First-principles data

Calculations on an isolated slab with 8 metal-atom layers built from bulk ferroelectric Pca21 Hf0.5Zr0.5O2 in the (011) orientation (c-axis polarization, alternating hafnium and zirconium planes, HCl uptake of 1 per 37 Å² per side) with LDA on r2SCAN+rVV10 geometries (remark: not checked against measurements; it may have no barrier to the lower form; sensitive to the arrangement of H; only metastable) yield a vacuum level difference between the polar faces (positive minus negative) of -1.82 eV.
With HSE06-D3(BJ)//r2SCAN+rVV10 with a ωB97M-V cluster correction, we obtain for the etch step (*O)SiF3 + CF3(g) → *O• + SiF3(CF3)(g) (CF3• breaking the last Si-O back bond, from the Si side; once the site has reacted with 2 HF) on α-cristobalite SiO2(101) with 4.9 F per nm² (1.63 nm² cell) (remark: r2SCAN+rVV10 missed its lab check on barriers; a lower path may exist; semilocal DFT tends to lower or remove radicals' barriers) a reaction barrier measured from the adsorbed initial state of 2.66 eV, a transition state energy E_TS referenced to the free reactants of 2.55 eV, an E_a,rev (from adsorbed products) of 0.32 eV and an overall activation energy (maximum energy rise from any state to any later state, desorption included) of 2.72 eV.
With RPBE on rescaled r2SCAN geometries, we obtain for a single N atom inserted into amorphous TiN (single cell, lowest-energy site, Ti neighbors at 1.89, 1.96, 1.98 and 1.98 Å, no ZPE) (remark: not checked against measurements; a learned potential made the glass) a dissolution energy per atom from gaseous N2 at the most stable site of -1.52 eV.
With r2SCAN+rVV10, we obtain for a C atom (bonded to 2 H, C and Si) of intact adsorbed Si(nPr)Cl3 on (001)-oriented anatase TiO2 after surface hydroxylation (4.7 × 10¹⁴ terminal OH groups/cm²) (adsorbed at a surface density of 0.78 × 10¹⁴ per cm²) (remark: the real surface's full reconstruction is left out) a bond length d(C-H) of 1.10 Å, a bond length d(C-C) of 1.53 Å, a bond length d(C-Si) of 1.87 Å and a height relative to the topmost heavy atom of the surface before adsorption of 1.8 Å.
With HSE06 (partly with r2SCAN force constants) + T-matrix and Boltzmann transport, we obtain for the Pb_Ga defect in wurtzite GaN [P63mc] (q = -1, defect density 1×10²⁰ cm⁻³, without phonon-carrier scattering) (remark: the same calculation in r2SCAN missed its lab check on dopants that give free carriers) a ⟨τ_ph-def⁻¹⟩ at 1 THz (mass difference only) of 0.20 ns⁻¹, a ⟨τ_ph-def⁻¹⟩ at 1.5 THz (mass difference only) of 1.3 ns⁻¹, a ⟨τ_ph-def⁻¹⟩ at 2 THz (mass difference only) of 6.0 ns⁻¹, a ⟨τ_ph-def⁻¹⟩ at 3 THz (mass difference only) of 130 ns⁻¹, a ⟨τ_ph-def⁻¹⟩ at 4 THz (mass difference only) of 78 ns⁻¹ and a ⟨τ_ph-def⁻¹⟩ at 6 THz (mass difference only) of 35 ns⁻¹.
With DFT-PBEsol, we obtain for Ru_5/m-HfO2(-111) with 2.3 terminal OH/nm² and 2.3 bridging OH/nm² (most stable cluster geometry obtained, surface reaction not included) (remark: the same calculation in r2SCAN+rVV10 missed its lab check; rests on an intact structure that is metastable against reacting with the surface) an E_form per atom (vs. bulk metal) of 2.82 eV, an energy released per atom on forming the adsorbed cluster from free gas-phase atoms (positive if exothermic) of 4.95 eV and an E_frag (3 + 2 atoms, fragments adsorbed) of 4.48 eV.
Calculations on SiHMe3 adsorbed on bare θ-TaN(0001), ending in Ta (coverage 1.12 per nm², intact) with r2SCAN+rVV10 (remark: the surface is metastable, as it has a lower form; at best metastable, as a reacted form is lower in r2SCAN+rVV10) yield a surface deformation energy of 0.09 eV, an E_def(adsorbate) of 0.48 eV, an interaction term of the adsorption energy, with adsorbate and surface in their deformed geometries of -1.58 eV and an E_c^nl contribution to E_ads of -0.52 eV.
With HSE06 ΔSCF on r2SCAN geometries, we obtain for C on O's site next to Sr on Zr's site in monoclinic ZrO2 [P21/c] (charge -2, on the O site with 4 Zr at 2.15 to 2.27 Å, atom: O with 2 Zr at 1.96 to 2.07 Å and 1 Sr at 2.35 Å, 2.3 Å from the defect) (remark: such values missed their lab check) an O 1s BE shift referenced to the same crystallographic site in the pristine host of -0.97 eV and an O 1s core-level binding energy shift relative to the average over O sites in the perfect crystal of -1.22 eV.
With DFT-HSE06, we obtain for Fe on Ga's site next to interstitial Li in beta-Ga2O3 [C2/m] (charge +1, spin 5/2, on the Ga site with 6 O at a mean 2.00 Å, about C1 symmetry, nucleus: O with 3 Ga at 1.87 to 2.08 Å and 1 Fe at 2.11 Å, 2.11 Å from the atom with the most spin) a site-projected net spin of p character (PAW sphere) of 0.062 electrons.
Calculations on interstitial Ru diffusion in cubic Y2O3 (path: the lowest for long-range travel, charge +2) with DFT-r2SCAN (remark: a change of spin could lower the barrier; the supercell may bias an open shell's anisotropy; a doubtful electronic state; not checked against measurements) yield a lowest principal value of the elastic dipole difference, saddle point minus orientation-averaged ground state (positive = expansive) of -9.2 eV, a ΔP_2 (ΔP_1 ≤ ΔP_2 ≤ ΔP_3), principal values of the saddle-point elastic dipole minus the orientation-averaged ground-state dipole, positive = expansive of 2.4 eV and a ΔP_max, largest principal elastic dipole of the transition state after subtracting the orientation-averaged ground-state dipole (positive for dilatation of the crystal) of 14.4 eV.
With HISS, we obtain for the Mn_Si defect in 3C-SiC (total spin moment of 2 μB in the +1 charge state and 3 μB in the 0 charge state) (remark: this method missed its lab check) a (+1/0) donor level above the valence band of 1.23 eV and a (+1/0) donor level below the conduction band of 1.52 eV.
With DFT-HSE06, we obtain for Ge on Al's site next to Ti on Al's site in wurtzite AlN [P63mc] (in its lowest form at each charge) (remark: not checked against measurements) a ΔE^f (q = +1, E_F = E_v, hydrostatic, ΔV/V_0 = -1.5%) of 106 meV, a ΔE^f (q = +1, E_F = E_v, hydrostatic, ΔV/V_0 = +1.5%) of -102 meV, a ΔE_form (-2% biaxial strain, (001) plane, q = +1, E_F at VBM) of 97 meV, a ΔE_form (+2% biaxial strain, (001) plane, q = +1, E_F at VBM) of -95 meV, a change in defect formation energy at -1% strain under uniaxial stress along [100] for charge state +1, most favorable orientation, Fermi level at the VBM of 5 meV and a change in defect formation energy at +1% strain under uniaxial stress along [100] for charge state +1, most favorable orientation, Fermi level at the VBM of -27 meV.